Simulation summary

At the DFT (PBEsol) level, CdCS3 (space group R-3c, No. 167) shows a density of 3.740 g/cc, a mean nearest-neighbour distance of 1.897 Å, an a-axis lattice constant of 5.990 Å, a lattice parameter c of 18.91 Å and an average first-shell bond length around the S site of 1.703 Å.